Simulation summary

crystal & symmetry & functional & remark & highest zone-center phonon [cm⁻¹] \\
\hline
Ag$_{5}$Cu intermetallic & P$\bar{3}$m1 & SevenNet-0 (machine-learned potential) & without LO-TO splitting & 187 \\
In2TeS & Pmn21 & GGA-PBEsol & without LO-TO splitting & 284 \\
CuAl$_{8}$ intermetallic & I4/mmm & PET-OMAD-S (machine-learned potential) & without LO-TO splitting & 311 \\
Au$_{4}$InGa$_{2}$ intermetallic & R$\bar{3}$m & MACE-MPA-0 (machine-learned potential) & without LO-TO splitting & 161 \\
SnGe$_{8}$C & R3m & PET-MAD-S 1.6 (machine-learned potential) & without LO-TO splitting & 631 \\
strontium cobalt nitride SrCo$_{2}$N$_{2}$ & I4/mcm & MACE-MPA-0 (machine-learned potential) & without LO-TO splitting & 704 \\
ScNi$_{2}$Al$_{2}$ intermetallic & P4/nmm & SevenNet-0 (machine-learned potential) & without LO-TO splitting & 354 \\
IrPTe & P2$_{1}$/c & SevenNet-l3i5 (machine-learned potential) & without LO-TO splitting & 453 \\
SnGeSSe & P21/m & LDA & without LO-TO splitting & 271 \\
FeNi$_{6}$ intermetallic & R$\bar{3}$ & EAM (force field) & without LO-TO splitting & 354 \\
lanthanum gold silicide LaAuSi & P$\bar{6}$m2 & GGA-PBEsol & without LO-TO splitting & 289 \\
MnFe$_{4}$PtNi$_{4}$ intermetallic & P4mm & SevenNet-l3i5 (machine-learned potential) & doubtful: it relaxed to a cell whose proportions differ from the given one's by over 8%; without LO-TO splitting & 441 \\
strontium manganese palladium arsenide SrMnPdAs$_{2}$ & I$\bar{4}$m2 & GGA-PBEsol & without LO-TO splitting & 216 \\
Mg2Zn2Se3Te & Cm & MACE-MPA-0 (machine-learned potential) & without LO-TO splitting & 274 \\
CrCoPt$_{2}$ intermetallic & I4/mmm & SevenNet-0 (machine-learned potential) & not the ground state; without LO-TO splitting & 172 \\
scandium nickel antimonide ScNi$_{2}$Sb & P6$_{3}$/mmc & PET-OMat-S (machine-learned potential) & without LO-TO splitting & 219 \\
Sc$_{3}$Te$_{2}$Se$_{2}$ & C2/m & GGA-PBEsol & without LO-TO splitting & 260 \\
Ag$_{3}$Al$_{5}$ intermetallic & Cm & EAM (force field) & without LO-TO splitting & 288 \\
titanium ruthenium germanide TiRu$_{4}$Ge$_{3}$ & I4/mmm & MACE-MPA-0 (machine-learned potential) & without LO-TO splitting & 287 \\
MnAu$_{2}$Ga intermetallic & Fm$\bar{3}$m & GGA-PBEsol & without LO-TO splitting & 172 \\
V$_{5}$Cr intermetallic & P6$_{3}$/mmc & GGA-PBEsol & without LO-TO splitting & 433 \\
scandium nickel silicide Sc$_{2}$Ni$_{3}$Si & P6$_{3}$/mmc & GGA-PBEsol & without LO-TO splitting & 391 \\
MnFe$_{2}$Co$_{8}$Ni intermetallic & Cmm2 & MEAM (force field) & without LO-TO splitting & 285 \\
strontium copper hafnium selenide Sr$_{2}$Cu$_{2}$HfSe$_{5}$ & C2/m & GGA-PBEsol & without LO-TO splitting & 215 \\